Computed values

When the gas-phase reaction AlMe2(NMe2) → AlHMe2 + MeN=CH2 is calculated with PBE0-D3(BJ) (remark: not checked against measurements), the reaction enthalpy at 298 K is 197.1 kJ/mol and the reaction entropy at 298 K and 1 bar is 172 J/(mol K).
We ran ωB97M-V//PBE0-D3(BJ) on the gas-phase reaction SiI3N(C(CH3)(NCH3))(CH3) → SiI3NHCH3 + CH3NCCH2 (remark: not checked against measurements) and found that its reaction enthalpy at 298 K is 160.8 kJ/mol.
When the gas-phase insertion Ru(CH3)Cp(CO)2 + SiH2 → Ru(SiH2CH3)Cp(CO)2 is calculated with ωB97M-V//ωB97X-D3(BJ) (remark: this method missed its lab check on transition metals' reaction enthalpies), the enthalpy of reaction at 298 K is -349.0 kJ/mol, the Gibbs free energy of the products relative to the reactants at 100 °C and 1 bar is -289.1 kJ/mol, the Gibbs free energy of the products relative to the reactants at 200 °C and 1 bar is -272.5 kJ/mol, the Gibbs free energy of the products relative to the reactants at 300 °C and 1 bar is -255.9 kJ/mol and the Gibbs free energy of the products relative to the reactants at 400 °C and 1 bar is -239.4 kJ/mol.
We ran ωB97M(2)//PBE0-D3(BJ) on the gas-phase reaction (CH3)2NNH2 → N(CH3)2 + NH2 (remark: not checked against measurements) and found that its reaction enthalpy at 298 K is 265.2 kJ/mol.
We ran PBE0-D3(BJ)//ωB97X-D3(BJ) on the gas-phase reaction MoCl5 + SiH(OSiH3)3 → Mo(Si(OSiH3)3)Cl4 + HCl (second reactant: a molecular model of a hydride; surface modeled: silica) (remark: not checked against measurements; the new group bends back onto the metal, which a surface may not allow) and found that its enthalpy of reaction at 298 K is 19.0 kJ/mol.
We ran CCSD(T)//PBE0-D3(BJ) on the gas-phase reaction ZnCl(NEt2) → ZnCl(NHEt) + C2H4 (remark: not checked against measurements) and found that its reaction enthalpy at 298 K is 84.1 kJ/mol.
When the gas-phase reaction WCl6 → WCl5 + Cl is calculated with PBE0-D3(BJ) (remark: spin-orbit coupling is treated only roughly), the reaction enthalpy at 298 K is 213.5 kJ/mol and the reaction entropy at 298 K and 1 bar is 158 J/(mol K).
When the gas-phase reaction Rh(allyl)(chd) + NH3 → Rh(NH2)(chd) + propene (chd: 1,3-cyclohexadiene) is calculated with ωB97M-V//PBE0-D3(BJ) (remark: not checked against measurements), the reaction enthalpy at 298 K is 82.9 kJ/mol, the reaction Gibbs free energy at 298 K and 1 bar is 71 kJ/mol, the reaction Gibbs free energy at 500 K and 1 bar is 62 kJ/mol and the reaction Gibbs free energy at 700 K and 1 bar is 54 kJ/mol.